Calculated properties

When a Zn atom (with a share of the trapped electrons; neighbours O at 2.01, 2.05 and 2.14 Å; nearest metal Ga at 2.42 Å; 3.24 Å from the defect) at interstitial H (charge -1; as a hydroxyl; nearest metals Zn at 2.4 Å, Zn at 2.6 Å, In at 2.8 Å, Zn at 3.2 Å and In at 3.3 Å) in amorphous InGaZnO4 of low density (5.53 g/cm³) is calculated with LAK ΔSCF on r2SCAN geometries (remark: not checked against measurements; a learned potential made the glass; metals trap two of the electrons, and in HSE06 such forms are almost never as stable as charge +1; without the cell's charged background, about 0.2 eV higher per unit of positive charge), the Zn 2p XPS binding energy shift vs. the mean over Zn atoms in the defect-free film is -0.03 eV.